DFT results

DFT-PBEsol gives the band of the wag of SiH2 bonded to Cl and Si (one mode per cell) at the reacting site after the step SiH3Cl(g) → SiH2Cl* + H* (at the two atoms of one dimer (bare Si and bare Si)) on clean Si(001)-2×1 (2.4 nm² cell) (remark: not checked against measurements; the product may have lower forms) a surface-normal component of the infrared intensity per cell of 46 km/mol.

DFT-PBEsol gives the band of the bend of NH bonded to two Si (mixed with the wag of NH2 bonded to Si; the lower in wavenumber of 2 such; 9 modes per cell) on β-Si3N4(0001) with 6.0 NH2 and 6.0 NH per nm² (1.5 nm² cell) (remark: not checked against measurements) a surface-normal component of the infrared intensity per cell of 55 km/mol.

r²SCAN+rVV10 predicts that the band of the scissor of SiH2 bonded to I and O (one mode per cell) at the reacting site after the step O-H* + SiH2I2 → O-SiH2I* + HI on amorphous SiO2 with 4.1 OH per nm² (1.5 nm² cell) (remark: not checked against measurements; one small patch, and a learned potential made the glass; the product may have lower forms) has a surface-normal component of the infrared intensity per cell of 27 km/mol.

r²SCAN+rVV10 predicts that the band of the O-H stretch of OH bonded to two Al (one mode per cell) at the reacting site after the step O-H* + MoOCl4 → O-MoOCl3* + HCl on surface-hydroxylated α-Al<sub>2</sub>O<sub>3</sub>(0001) with bridge-bonded OH at an areal density of 15.3 nm⁻² (1.4 nm² cell) (remark: not checked against measurements; the product may have lower forms) has a surface-normal component of the infrared intensity per cell of 11 km/mol.